DFT results

HSE06 run on rutile germania, point defect Ba_Ge, atoms exchanged with reservoirs of the pure elements (remark: not converged with the cell's size; not checked against measurements) finished: ΔEf(q = +1) with the Fermi energy at the VBM = 8.09 eV
r2SCAN with HSE06 band edges run on Ga7AlAs8 (space group F-43m), point defect Si_i, chemically ordered alloy, growth conditions giving the lowest formation energy, Δμ(Si) = 0 eV with respect to elemental Si (remark: a lower state may be missing; the guest may have taken a host atom's site; an unsure finite-size correction; not checked against measurements) finished: ΔEf(q = +4) with the Fermi energy at the VBM = 2.60 eV
r2SCAN with HSE06 band edges run on orthorhombic yttrium fluoride (space group Pnma), point defect P_i, optimal growth conditions for doping, P at 0 eV on a chemical-potential scale where the pure element is 0 (remark: a lower state may be missing; an unsure finite-size correction; not checked against measurements) finished: ΔEf(q = +5) with the Fermi energy at the VBM = -15.43 eV, ΔEf(q = +4) with the Fermi energy at the VBM = -10.99 eV, ΔEf(q = +3) with the Fermi energy at the VBM = -8.41 eV, ΔEf(q = -5) with the Fermi energy at the VBM = 47.31 eV
r2SCAN with HSE06 band edges run on PZO (space group Pbam), point defect As_i, optimal growth conditions for doping, As at -0.07 eV on a chemical-potential scale where the pure element is 0 (remark: a lower state may be missing; not checked against measurements) finished: ΔEf(q = -2) with the Fermi energy at the VBM = 9.75 eV, ΔEf(q = -3) with the Fermi energy at the VBM = 12.07 eV, energy of defect formation with the Fermi level at the gap centre = 3.06 eV
HSE06 run on HZO (space group Cmmm), point defect Pd_Hf, atoms exchanged with reservoirs of the pure elements (remark: a hybrid suits this metal reservoir poorly; not checked against measurements) finished: ΔEf(q = -4) with the Fermi energy at the VBM = 23.87 eV
HSE06 run on rhombohedral perovskite LAO, point defect Si_O, atoms exchanged with reservoirs of the pure elements (remark: an unsure finite-size correction; not checked against measurements) finished: ΔEf(q = +6) with the Fermi energy at the VBM = -6.91 eV
r2SCAN+rVV10 with HSE06 band edges run on GaAlSb2 (space group P-4m2), point defect Ti_i, chemically ordered alloy, growth conditions giving the lowest formation energy, Δμ(Ti) = -1.04 eV with respect to elemental Ti (remark: a lower state may be missing; the defect may not keep this charge in a larger cell; not checked against measurements) finished: ΔEf(q = +3) with the Fermi energy at the VBM = 1.73 eV